First-principles data

At the r2SCAN with semicore states level, an O atom (bonded to 3 Ga at 1.84 to 1.89 Å) in amorphous InGaZnO_x (In/Ga/Zn molar ratio 2/3/1) (defect-free, melt-quenched sample 1) (remark: such values missed their lab check; a learned potential made the glass) shows a nuclear quadrupole coupling constant C_Q of ¹⁷O of 5.44 MHz. At the ωB97M-V//r2SCAN+rVV10 level, the reaction N-H* + MoO2Br2 → N-MoOBr2(OH)* on AlN(0001) with 0.75 ML NH2 + 0.25 ML NH3 on the surface Al atoms (surface cell area 1.00 nm²) (remark: r2SCAN+rVV10 missed its lab check on barriers; a lower path may exist; a proton moves first, over the path's highest saddle; the polar slab has an unscreened field) shows a transition-state energy of a proton's move on adsorption (relative to the separated reactants) of 0.06 eV. At the HISS level, a single Cl-for-O substitution in an amorphous InGaZnO4 model obtained by cooling at 270 K ps⁻¹ (where the removed O had bonds to Ga (1.83 Å), Zn (2.02 Å) and In (2.14 and 2.21 Å)) (remark: a learned potential made the glass; not checked against measurements; one site in one model; includes a lasting rearrangement of the glass) shows a (+/−) charge transition level below the CBM of -0.09 eV. At the HSE06//r2SCAN+rVV10 level, a single Ru adatom on monolayer h-BN (remark: the same calculation in r2SCAN+rVV10 missed its lab check on barriers) shows a hopping diffusion barrier E_hop along the lowest-barrier direction of 0.302 eV. According to LDA on r2SCAN+rVV10 geometries, a freestanding ZrO2 membrane with (011) faces and 8 cation layers, derived from the polar oIII polymorph (Pca2_1) (polar c axis, +3% in-plane biaxial strain, 1 OH⁻ on the P+ face and 1 H⁺ on the P− face per 40 Å²) (remark: not checked against measurements) has an energy of the corresponding bulk at the same strain with respect to unstrained monoclinic (P21/c) bulk of 145.2 meV per cation. At the r2SCAN+rVV10 level, Y-doped m-Hf0.5Zr0.5O2 (P21/c), 12.5 cat% Y, with 3.12% compensating O vacancies (epitaxial constraint: polar phase (111), biaxial strain +2%, orientation of lowest energy for this phase, 1 SQS, Hf14Zr14Y4O62) (remark: not checked against measurements) shows a shortest pseudocubic lattice parameter of 5.018 angstrom, an intermediate axis length of the pseudocubic unit cell of 5.147 angstrom and a largest pseudocubic lattice parameter of 5.337 angstrom. According to PBE0-D3(BJ)/SMD//B3LYP-D4 with 12 explicit outer waters, the acid-base equilibrium [GeF(OH)4]⁻ + H2O ⇌ H⁺ + [GeF(OH)5]²⁻ in water (remark: the same calculation in ωB97M-V/SMD missed its lab check; the method's mean absolute error on like measurements is 2.2 log units) has a pKa value at 25 °C of 11.3. According to r2SCAN+rVV10, layered hexagonal Zn0.67Mg0.33O, held flat, with Y substituted on 8.33% of cation sites and 4.17% of cation sites left vacant for charge compensation (cell and ions relaxed to zero stress, single Zn26Mg16Y4O48 SQS cell) (remark: not checked against measurements) has a relative energy with respect to the wurtzite phase of 39.9 meV per formula unit. At the r2SCAN ΔSCF on r2SCAN+rVV10 geometries level, a Cl atom (bonded to B) of intact adsorbed BCl3 on clean (111) surface of iridium (θ = 0.98 nm⁻²) (remark: its lab check passed, but had no case like this; at best metastable, as a reacted form is lower) shows a Cl 2p3/2 binding energy (referenced to the Fermi level, calibrated to one measured line) of 198.47 eV. At the r2SCAN+rVV10 level, the reaction Si-N + HF → Si-F + H-N of one molecule with one Si-N bond in amorphous Si36N22C28H54 (SiCN:H, [H] = 39 at.%) (one scissile bond (1.76 Å, chosen for a low TS), attacked Si center bonded to 1 H, 1 N and 2 C, leaving-group N to 3 Si at 106° and 117° to the scissile bond) (remark: this method missed its lab check on reaction energies; the glass is a bond-switching model) shows a reaction energy relative to the gas-phase molecule and the pristine glass (negative = exothermic) of -1.30 eV. According to scalar-relativistic r2SCAN, the isolated neutral As–Re diatomic system (lowest electronic state located, positive if the negative end points away from Re) has a dipole moment at a separation of 1.4 Å of -0.46 D, a dipole moment at a separation of 1.5 Å of 0.06 D, a dipole moment at a separation of 1.6 Å of 0.43 D, a dipole moment at a separation of 1.8 Å of 0.89 D, a dipole moment at a separation of 2 Å of 1.04 D and a dipole moment at a separation of 2.2 Å of 1.16 D. According to harmonic transition-state theory on r2SCAN+rVV10//rev-vdW-DF2, the reaction C2H5* → CH3* + CH2* on Hf/N-terminated HfN(100) (remark: the same calculation in rev-vdW-DF2 missed its lab check on barriers; the program warned about an electronic state) has a 200 °C forward rate constant, log10(k/s⁻¹) of -6.3, a 300 °C forward rate constant, log10(k/s⁻¹) of -2.9, a 400 °C forward rate constant, log10(k/s⁻¹) of -0.5 and a log10(k_rev/s⁻¹) at 300 °C, per site at unit coverages of -3.5.